{"compound": "wz-AlN with a cation-site La concentration of 33.3%", "system": "(0001) film, biaxial strain ε = -2%, one quasi-random cation arrangement in an Al32La16N48 cell", "method": "r²SCAN+rVV10", "remark": "not checked against measurements", "static dielectric constant perpendicular to c at fixed strain": 15.66, "static k value along c at fixed strain": 17.64}
{"compound": "cleavage of CCCC* into 2 C2* on Si-terminated WSi2(112) in its tetragonal phase", "method": "optB88-vdW//rev-vdW-DF2", "remark": "the same calculation in rev-vdW-DF2 missed its lab check; the saddle has no imaginary mode on a rigid slab; the surface itself rearranges", "Ea from the adsorbed reactant [eV]": 1.81}
{"compound": "aqueous [V(OH)(H2O)5]²⁺", "system": "octahedral, triplet", "method": "B3LYP-D4/C-PCM with no outer waters", "V–OH bond length [Å]": 1.817, "distance from V to the nearest coordinated water oxygen [Å]": 2.046, "maximum V–O(water) bond length [Å]": 2.164}
{"compound": "reaction [SnCl5(H2O)]⁻ + Cl⁻ ⇌ [SnCl6]²⁻ + H2O in aqueous solution", "method": "DLPNO-CCSD(T)/CBS//B3LYP-D4 plus ωB97M-V/SMD solvation with no outer waters", "remark": "the same calculation in ωB97M-V/SMD missed its lab check; the method's mean absolute error on like measurements is 9.5 log units", "lg K for complex formation at 25 °C": 5.9}
{"compound": "cubic BAs", "system": "P_B, using elemental reference phases for the atomic chemical potentials", "method": "HSE06", "remark": "not checked against measurements", "formation energy with the Fermi level at midgap [eV]": 3.29, "favored charge state for the Fermi level at the gap center [e]": 2, "formation energy E_f of the defect with charge +2 for a Fermi level at the top of the valence band [eV]": 1.47, "formation energy E_f of the defect with charge +1 for a Fermi level at the top of the valence band [eV]": 2.41, "formation energy E_f of the defect with charge 0 for a Fermi level at the top of the valence band [eV]": 3.75}
{"compound": "α-Al2O3", "space_group": "R-3c", "system": "Er_Al", "method": "r²SCAN with HSE06 band edges", "highest stable defect charge state [e]": 1, "minimum stable charge state [e]": 0.00}
{"compound": "bare Mo(110)", "system": "reaction MoO2Cl2 → MoO2Cl* + Cl* (dissociative adsorption), 1.12 nm² cell", "method": "rev-vdW-DF2//r²SCAN+rVV10", "remark": "not checked against measurements; other bonds change too", "reaction energy with the separated reactants as the zero of energy, to the product [eV]": -4.42}
{"compound": "alpha-cristobalite SiO2 (101) surface, single silanol coverage 4.9 /nm²", "system": "reaction O-H* + MoOCl4 → O-MoCl4(OH)* (addition across a double bond), in-plane supercell area 1.63 nm²", "method": "transition-state theory on ωB97M-V//r²SCAN+rVV10", "remark": "not checked against measurements; a higher saddle may lie on the way", "base-10 logarithm of the rate constant (s⁻¹) at 300 °C, with the adsorbed state as the initial state": 2.3, "base-10 logarithm of the rate constant (s⁻¹) at 400 °C, with the adsorbed state as the initial state": 3.8}
{"compound": "amorphous InGaZnO4 with a low mass density of 5.53 g cm⁻³", "system": "O atom (bonded to 2 In and 1 Zn; 3.66 Å from the defect) at an O vacancy (charge +2; the missing O was bonded to 1 Ga and 3 Zn; nearest metals Ga at 2.3 Å, Zn at 2.6 Å, Zn at 3.1 Å, Zn at 3.5 Å and Ga at 3.6 Å)", "method": "HSE06 on r²SCAN geometries", "remark": "such values missed their lab check; a learned potential made the glass", "electric quadrupole coupling constant C_Q of the O-17 nucleus [MHz]": 3.11}
{"compound": "Al3Sc", "space_group": "Pm-3m", "system": "unsupported Ø 0.78 nm nanowire with [111] axial orientation, made, modeled as a periodic Al15Sc5 cell of 20 atoms", "method": "PBEsol on rescaled r²SCAN geometries", "remark": "this method missed its lab check on elements' work functions; run without spin, though it may be magnetic", "WF [eV]": 3.82}
{"compound": "the gas-phase dissociative electron attachment e⁻ + CH3I → CH3 + I⁻", "method": "ωB97M-V//ωB97X-D3(BJ)", "remark": "not checked against measurements", "thermochemical onset at 0 K [eV]": -0.61}
{"compound": "gaseous PF2", "system": "name: phosphorus difluoride", "method": "PBE0-D3(BJ)//ωB97X-D3(BJ)", "remark": "not checked against measurements", "ionization energy without geometry relaxation [eV]": 9.29, "AIE [eV]": 9.02, "vertical electron affinity [eV]": 0.43, "adiabatic electron affinity (EA_a) [eV]": 0.64, "anion vertical electron detachment energy (VEDE) [eV]": 0.88}
{"compound": "the (10-16)[1-210] symmetric tilt grain boundary in hcp Os", "method": "RPBE", "remark": "the same calculation in r2SCAN missed its lab check", "γGB [J/m²]": 1.943}
{"compound": "scission of surface-bound RuO(CH2CHCH2) into surface-bound RuO and CH2CHCH2 on Ru(0001)", "method": "rev-vdW-DF2", "remark": "this method puts whole depositions too far uphill", "energy change of the surface reaction, each species adsorbed on its own [eV]": 0.15}
{"compound": "TiH(NH2)Cl(ads) → TiHCl(ads) + NH2(ads) on mixed-terminated (N/Ti) TiN(100)", "method": "optB88-vdW//rev-vdW-DF2", "remark": "the same calculation in rev-vdW-DF2 missed its lab check", "Ea from the adsorbed reactant [eV]": 1.53}
{"compound": "gas-phase reaction SeH(OiPr) → Se + iPrOH", "method": "transition-state theory on ωB97M-V//PBE0-D3(BJ)", "remark": "not checked against measurements; the products need a change of spin", "lg(k∞/s⁻¹) at T = 200 °C": -5.5, "lg(k∞/s⁻¹) at T = 300 °C": -2.2, "lg(k∞/s⁻¹) at T = 400 °C": 0.1}